Computed values

[r2SCAN+rVV10] Rb2Y2PuS6 (C2/m): ΔEf = -2.07 eV per atom